Calculations on F trapped at a vacancy of Ti in TiN [Fm-3m] (F next to 3 Ti and 4 N) with DFT-r2SCAN yield a shortest fluorine-titanium distance of 2.09 angstrom, a shortest fluorine-nitrogen distance of 2.10 angstrom and a distance from F to the nearest ideal Ti lattice site (vacant) of 1.03 angstrom.

With DFT-r2SCAN, we obtain for interstitial F in Ti2N [P42/mnm] (most stable site, F next to 6 Ti and 2 N) a shortest fluorine-titanium distance of 2.06 angstrom, a shortest fluorine-nitrogen distance of 2.51 angstrom and a d(F–nearest ideal Ti site) of 1.78 angstrom.